First-principles data

[r2SCAN meta-GGA] Co3Fe3Si2 (R3m): thermal pressure at 300 K (a) = 5.9 MPa/K, thermal pressure at 300 K (b) = 5.9 MPa/K, thermal pressure at 300 K (c) = 5.8 MPa/K
[r2SCAN meta-GGA] Zr4BN3 (Pm-3m): resistivity rise at 300 K = 0.44 % per K, resistivity at 77 K = 2.2 μΩ cm, resistivity of 8nm wire along best of three axes at 300 K = 36 μΩ cm, current weighted mean free path at 300 K = 6.5 nm, Drude lifetime at 300 K = 7.2 fs, electronic thermal conductivity by Wiedemann Franz at 300 K = 31 W/(m K)
[r2SCAN + spin-orbit coupling] 2H-Si, CB electrons (remark: The undoped crystal's own electrons and holes change the coefficient by 10 μV/K or more up to 10¹⁸ per cm³ at 600 K and up to 10¹⁹ at 900 K, and the second set's often at heavier doping and lower temperature too. Those values hang on the gap, and on giving electrons and holes the same relaxation time. r2SCAN usually makes a gap too narrow. HSE06 gives these bands a gap of 0.95 eV): Seebeck coefficient at 900 K (doping 1e+18 per cm³) = -252 μV/K, Seebeck coefficient at 900 K (doping 1e+19 per cm³) = -445 μV/K, Seebeck coefficient at 900 K (doping 1e+20 per cm³) = -290 μV/K, Seebeck coefficient at 900 K (doping 1e+21 per cm³) = -132 μV/K
[r2SCAN + spin-orbit coupling] LaP5 (P21/m), CB electrons (remark: The undoped crystal's own electrons and holes change the coefficient by 10 μV/K or more up to 10¹⁸ per cm³ at 300 K, up to 10¹⁹ at 600 K and up to 10²⁰ at 900 K, and the second set's often at heavier doping and lower temperature too. Those values hang on the gap, and on giving electrons and holes the same relaxation time. r2SCAN usually makes a gap too narrow. HSE06 gives these bands a gap of 0.61 eV): Seebeck coefficient at 300 K (doping 1e+18 per cm³) = -535 μV/K, Seebeck coefficient at 300 K (doping 1e+19 per cm³) = -348 μV/K, Seebeck coefficient at 300 K (doping 1e+20 per cm³) = -156 μV/K, Seebeck coefficient at 300 K (doping 1e+21 per cm³) = -28 μV/K
[r2SCAN meta-GGA] AsCu2O5 (Pnnm) (remark: has imaginary modes; without LO-TO splitting): highest zone-center phonon = 839 cm-1
[r2SCAN+rVV10] Ca6Se5 (C2/m): highest phonon frequency = 256 cm-1, mean phonon frequency = 151 cm-1, Debye temperature of the mean phonon frequency = 290 K, widest phonon gap = 0 cm-1, zero point energy = 28.2 meV/atom, isochoric specific heat at 298 K = 0.411 J/(g K)
[HSE06 + spin-orbit coupling] HIO3 (P212121), CB electrons: Seebeck coefficient at 600 K (doping 1e+18 per cm³) = -629 μV/K, Seebeck coefficient at 600 K (doping 1e+19 per cm³) = -431 μV/K, Seebeck coefficient at 600 K (doping 1e+20 per cm³) = -238 μV/K, Seebeck coefficient at 600 K (doping 1e+21 per cm³) = -86 μV/K
[r2SCAN+U and r2SCAN] CoNbO4 (C2/m): strongest Raman line = 533 cm-1, strongest Raman line percent of area = 18, strongest Raman line efficiency = 2100 ×10⁻⁹ per cm per sr, total Raman efficiency = 12000 ×10⁻⁹ per cm per sr, mean electronic permittivity = 5.79
[r2SCAN+rVV10] orthorhombic P2Si (Pnma), 300 K: lattice thermal conductivity = 40 W/(m K), isotopically pure lattice thermal conductivity = 40 W/(m K), lattice thermal conductivity in 100 nm grains = 16 W/(m K), lattice thermal diffusivity = 24 mm²/s, isochoric heat capacity = 1.63 MJ/(m³ K), heat capacity weighted anharmonic linewidth percent of frequency = 0.33
[r2SCAN+rVV10] RbLaS2 (R-3m): rms displacement at 298 K (Rb, c) = 0.114 Å, rms displacement at 298 K (Rb, perpendicular to c) = 0.136 Å, rms displacement at 298 K (La, c) = 0.104 Å, rms displacement at 298 K (La, perpendicular to c) = 0.084 Å, rms displacement at 298 K (S, c) = 0.105 Å, rms displacement at 298 K (S, perpendicular to c) = 0.100 Å
[r2SCAN meta-GGA] Ge2Sc3 (P4/mbm): highest phonon energy = 33 meV
[r2SCAN+rVV10] Ag2S3SnTeZn (Cm): computed least direct gap with spin-orbit coupling = 0.32 eV